We ran r2SCAN-D4//ωB97X-D3(BJ) on electron-impact ion-pair formation from gas-phase Hf(NCO) giving Hf⁺ + NCO⁻ (remark: not checked against measurements; an atom's spin-orbit lowering may be too small) and found that its thermochemical threshold at 0 K is 8.42 eV.
We ran hybrid DFT (HSE06) on a Fe dopant on a Ti site (Fe_Ti) in rutile TiO2 (charge +2, spin 2, about Cs symmetry, nucleus: O with 3 Ti at 1.94 to 1.98 Å, 4.14 Å from the atom with the most spin, mean of 2 alike) and found that its ¹⁷O HFC principal value Aii (lowest in magnitude) is 0.00 MHz, its intermediate-magnitude principal value of the ¹⁷O hyperfine tensor is -0.06 MHz, its ¹⁷O HFC principal value Aii (greatest in magnitude) is -2.76 MHz and its core-polarization contribution to the ¹⁷O isotropic hyperfine coupling constant is 0.64 MHz.
We ran DFT (r2SCAN) on C substituting for Si at the Σ9 (221)[1-10] symmetric tilt grain boundary in fluorite CoSi2 (one Si atom replaced by solute per 1.27 nm² of GB, 1.9 Å from the boundary plane) (remark: not checked against measurements) and found that its energy of the segregated solute minus that of the solute on a substitutional site in bulk CoSi2 is -0.39 eV.
We ran r2SCAN ΔSCF on a hydroxyl's O at interstitial H (charge +1) in a-GaZnO (Ga:Zn = 1:2) (remark: a learned potential made the glass; most sites include a lasting rearrangement of the glass) and found that its 1σ spread of the O 1s core-level binding-energy shift over 8 sites is 0.56 eV.
When gaseous Ta(O)Me3 (name: trimethyloxotantalum) is calculated with r2SCAN-D4//ωB97X-D3(BJ) (remark: not checked against measurements), the VIE is 9.72 eV, the adiabatic ionization energy is 9.26 eV, the EA (adiabatic) is 0.11 eV and the first VDE of the corresponding monoanion is 0.78 eV.
We ran hybrid DFT (HSE06) on a Re dopant on a Ga site (Re_Ga) in wurtzite GaN (most stable geometry for each charge state) (remark: not checked against measurements) and found that its lowest principal value of the elastic dipole tensor for q = +2, EF = E_VBM (positive = expansive) is 2.1 eV, its middle principal elastic dipole moment at charge +2, Fermi level at VBM (sign convention: positive expands the crystal) is 9.4 eV and its highest principal component of the elastic dipole tensor, P_max (charge state +2, Fermi level at the valence band maximum, positive for expansion of the host) is 9.4 eV.
When solid C10H32Si6 (SMILES C[SiH]1[Si](C)(C)[Si](C)(C)[SiH](C)[Si](C)(C)[Si]1(C)C) (molecular solid, P21/c, 2 f.u. per primitive cell) is calculated with PBE0-D4//rev-vdW-DF2 (remark: the same calculation in rev-vdW-DF2 missed its lab check on differences between like compounds), the sublimation energy excluding zero-point and thermal contributions is 97.1 kJ/mol, the Δ_subH at 298 K is 92.9 kJ/mol and the D4 dispersion contribution to the static sublimation energy is 111.2 kJ/mol.
We ran ωB97M-V//ωB97X-D3(BJ) on the gas-phase ion-pair formation e⁻ + Sc(vinyl)Cl2 → ScCl2⁺ + C2H3⁻ + e⁻ (remark: not checked against measurements) and found that its thermochemical threshold at 0 K is 9.98 eV.
When CH3CO on Al/Co-terminated CoAl(110) is calculated with rev-vdW-DF2, the total net Bader charge summed over the adsorbate atoms is -1.00 e, the ΔΦ upon adsorption (1 adsorbate per 0.91 nm²) is -0.36 eV and the upper end of the adsorbate's harmonic vibrational spectrum is 3015 1/cm.
We ran r2SCAN on HSE06 geometries on interstitial O next to interstitial O in monoclinic HfO2 (P21/c) (charge -1, spin 1/2, about C1 symmetry, nucleus: O with 2 O at 2.01 to 2.27 Å and 3 Hf at 2.09 to 2.36 Å, part of the defect and with the most spin) (remark: this charge is never the stable one) and found that its quadrupolar coupling constant χ of oxygen-17 is -7.53 MHz and its local spin population from Voronoi analysis is 0.543 electrons.
We ran r2SCAN + a Boltzmann size-effect model on tetragonal YRh2Si2 (I4/mmm) (single-crystalline, (110) top surface, in-plane current with I ⟂ [1-10], specularity parameter p = 0 at all surfaces) (remark: not checked against measurements; its bulk resistivity comes from a calculation that missed its lab check) and found that its film resistivity ρ at t = 5 nm, T = 295 K is 19.6 μΩ-cm, its film resistivity ρ at t = 10 nm, T = 295 K is 15.9 μΩ-cm and its film resistivity ρ at t = 20 nm, T = 295 K is 13.9 μΩ-cm.
When the gas-phase dissociative ionization e⁻ + BEtCl → BCl + C2H5⁺ + 2 e⁻ is calculated with r2SCAN-D4//ωB97X-D3(BJ) (remark: not checked against measurements), the thermochemical threshold at 0 K is 11.10 eV.
We ran hybrid DFT (HSE06) on an As dopant on a N site (As_N) in orthorhombic Ta3N5 (site 8f (4 × Ta, mean bond length 2.12 Å)) (remark: this charge state isn't settled) and found that its shortest As–N separation, defect charge +6 is 1.82 Å, its Δr(As) from the lattice site, q = +6 is 2.46 Å, its shortest As–N separation, defect charge +5 is 1.85 Å, its Δr(As) from the lattice site, q = +5 is 2.18 Å, its shortest As–N separation, defect charge +4 is 1.89 Å and its Δr(As) from the lattice site, q = +4 is 2.11 Å.
We ran hybrid DFT (HSE06) on a N dopant on an O site (N_O) in cubic MgO (Fm-3m) (most stable geometry for each charge state) (remark: not checked against measurements) and found that its ΔE^f (q = -1, EF = Ev, hydrostatic, ΔV/V0 = -1.5%) is 78 meV, its ΔE^f (q = -1, EF = Ev, hydrostatic, ΔV/V0 = +1.5%) is -77 meV, its change in defect formation energy at -2% biaxial strain in the (001) plane, most favorable orientation, charge state -1, Fermi level at the VBM is 87 meV, its change in defect formation energy at +2% biaxial strain in the (001) plane, most favorable orientation, charge state -1, Fermi level at the VBM is -172 meV, its ΔE_form (-1% strain, uniaxial stress ∥ [110], q = -1, EF at VBM, most stable orientation) is 1 meV and its ΔE_form (+1% strain, uniaxial stress ∥ [110], q = -1, EF at VBM, most stable orientation) is -79 meV.
We ran r2SCAN+rVV10 on the reaction Ga (adatom) + Sb (top layer) → Ga (top layer) + Sb (adatom) (incorporation of an adatom) on clean Si(001)-2×1, with its top layer of Sb (2.36 nm² supercell) and found that its mean length of the Ga atom's bonds to the host (as an adatom) is 2.67 Å and its mean length of the Ga atom's bonds to the host (in the top layer) is 2.42 Å.
When atomic Cl adsorbed on bare NiSi(010), in the setting Pnma, whose b is the shortest axis (0.89 adsorbates per nm²) is calculated with r2SCAN+rVV10 (remark: the thin slab distorts; the surface is metastable, as it has a lower form), the slab deformation energy is 0.05 eV, the E_int between the deformed adsorbate and surface is -3.96 eV, the nonlocal dispersion component of E_ads is -0.13 eV, the ΔZPE_ads is 0.03 eV and the highest normal-mode wavenumber of the adsorbate in the harmonic approximation is 504 1/cm.
We ran PBEsol on r2SCAN+rVV10 geometries on the perovskite phase of BaTiO3 ((111) film clamped to the lattice of SrRuO3, space group R3m, pseudocubic axes a ≤ b ≤ c) (remark: not checked against measurements) and found that its mean Born dynamical charge of barium in the a direction is 2.81 e, its average Born dynamical charge of Ba along b is 2.81 e, its average dynamical effective charge of barium in the c direction is 2.81 e, its mean Born dynamical charge of titanium in the a direction is 6.60 e, its average Born dynamical charge of Ti along b is 6.60 e and its average dynamical effective charge of titanium in the c direction is 6.61 e.
When the band of the O-H stretch of OH bonded to Si (2 modes per cell) at the reacting site before the step O-H* + SiH2I2 → O-SiH2I* + HI on OH-terminated α-cristobalite SiO2(101) with 4.9 single Si-OH groups per nm² (cell area 1.6 nm²) is calculated with r2SCAN+rVV10 (remark: not checked against measurements), the IR intensity per cell from the dynamic dipole normal to the surface is 8.9 km/mol.
When the gas-phase dissociation CF3NO⁺ → CF2NO⁺ (much stretched) + F (parent molecule: trifluoronitrosomethane) is calculated with ωB97M-V//ωB97X-D3(BJ) (remark: not checked against measurements; a ground state's spin is unsure; DFT may falsely share the charge between the ion's pieces), the D(0 K) is 3.98 eV.
We ran B3LYP-D4/C-PCM on the second transition state in the aqueous cleavage of the Si-O bond of Si(CH=CH2)(OH)2-OSiH3 (a cluster model of a low-k film or a silane's monolayer) by F⁻ (3 further explicit waters, etchant at 1 mol/L, associative path; at this point: Si-O breaks) and found that its r(Si–O_leaving) is 2.333 Å and its imaginary frequency (absolute value) is 160 1/cm.
We ran ωB97M-V/C-PCM//B3LYP-D4 on the aqueous cleavage of the Si-Si bond of SiH(OH)-SiH2 in the ring SiH(OH)(SiH2)4 (a cluster model of amorphous silicon) by HF2⁻ (3 added explicit waters, c(etchant) = 1 mol/L, along the associative path) (remark: this method missed its lab check) and found that its Gibbs energy ΔG of the post-reactive complex relative to the reactants at infinite separation (25 °C) is -110.1 kJ/mol.
We ran LAK on an O vacancy in a stack of amorphous HfO2 between TaN(001) electrodes with 4.8 more O per nm² (9.6 Å from the electrode's outer plane at interface 2, in the amorphous HfO2, at a site bonded to 4 Hf, 8.0×10¹³ per cm²) (remark: one site in one model) and found that its defect charge q for the Fermi level at that of the electrode is 0.00 e.
We ran ωB97M-V//ωB97X-D3(BJ) on the bimolecular gas-phase exchange Hf(CH3O)4 + Al(CH3)3 → Hf(CH3O)3(CH3) + Al(CH3O)(CH3)2 (remark: not checked against measurements) and found that its molar reaction enthalpy ΔrH at T = 298 K is 22.7 kJ/mol, its ΔG_rxn (100 °C, 1 bar) is 16.4 kJ/mol, its ΔG_rxn (200 °C, 1 bar) is 13.6 kJ/mol, its ΔG_rxn (300 °C, 1 bar) is 10.6 kJ/mol and its ΔG_rxn (400 °C, 1 bar) is 7.4 kJ/mol.
We ran HSE06 on r2SCAN geometries on an O atom (bonded to 1 In and 2 Ga at 1.86 to 2.11 Å) in InGaZnO4 in a low-density amorphous state at 5.24 g/cm³ (no defects, quench #1) (remark: such values missed their lab check; a learned potential made the glass) and found that its ¹⁷O QCC (C_Q) is 5.55 MHz.
We ran CCSD(T)//ωB97X-D3(BJ) on the gas-phase ion-pair formation e⁻ + InMe2(OSiH3) → InMe2⁺ + SiH3O⁻ + e⁻ (remark: not checked against measurements) and found that its thermochemical threshold at 0 K is 7.01 eV.
We ran rev-vdW-DF2 on RuO adsorbed on Ru(10-11) and found that its shortest bond from adsorbate Ru to surface Ru is 2.41 Å, its nearest surface Ru distance from adsorbate O is 2.04 Å and its Ru–O bond length in the adsorbate is 1.97 Å.
We ran TASK on H interstitial defect in the vicinity of the orthorhombic HfO2(100)/a-SiO2 interface (0.8 Å deep in the amorphous SiO2 measured from interface #2, number of bonds: 1 to O for charge +1 e, 2 to Hf for charge -1 e) (remark: one site in one model; the H stays a proton, with its electrons on the stack's own atoms; its depth differs with its charge; the same calculation in HSE06 missed its lab check) and found that its effective Hubbard correlation energy U of the defect at charge 0 is -3.84 eV.
When gaseous Al(acac)Cl2 (acac: acetylacetonate) is calculated with PBE0-D3(BJ), the permanent dipole moment is 7.27 D, the energy of the highest occupied molecular orbital (HOMO) is -7.92 eV, the calculated ΔE_HOMO-LUMO is 5.43 eV, the zero-point vibration energy is 308.6 kJ/mol and the S°(298 K) is 447 J/(mol K).
We ran DFT (r2SCAN) on Ti on Y's site in YAG (Y3Al5O12) (Ia-3d) and found that its titanium Bader net charge at a total defect charge of +1 is 2.35 e, its titanium Bader net charge at a total defect charge of 0 is 2.04 e and its titanium Bader net charge at a total defect charge of -1 is 1.60 e.
We ran transition-state theory on rev-vdW-DF2//r2SCAN+rVV10 on MoOF4 adsorbed on β-Si3N4(0001) with surface group densities of 6.0 nm⁻² (OH) and 6.0 nm⁻² (NH) (lateral cell area 1.50 nm², under 10 Pa of gas) (remark: not checked against measurements; includes a surface proton's move; the slab has a lower form) and found that its log10 θeq of the intact molecule at 250 °C, neglecting reactions is -4.9.
We ran r2SCAN+rVV10 on hydridodimethylaluminium adsorbed on Cu (111), bare (0.88 nm² supercell) and found that its shortest distance from the molecule's Al to the surface's Cu is 2.50 Å, its shortest distance from the molecule's H to the surface's Cu is 1.59 Å, its max. Δd/d0 of the molecule's Al-H bonds on adsorption is 15 % and its sum of the Bader net atomic charges over the adsorbed molecule is 0.22 e.
When a Zn atom (bonded to 4 O; 3.64 Å from the defect) at an O vacancy holding one H (charge -1; as H on metal; the missing O was bonded to 1 Ga and 2 Zn; nearest metals Zn at 1.6 Å, Zn at 1.7 Å, Zn at 2.1 Å, Zn at 2.2 Å and Zn at 3.3 Å) in amorphous InGaZnO_x (In/Ga/Zn molar ratio 1/1/4) is calculated with DFT (r2SCAN) (remark: such values missed their lab check; a learned potential made the glass; it may ionize in a larger cell; metals trap two of the electrons, and in HSE06 such forms are almost never as stable as charge +1; includes a lasting rearrangement of the glass), the nuclear quadrupole coupling constant C_Q of ⁶⁷Zn is 19.8 MHz and the EFG tensor asymmetry is 0.33.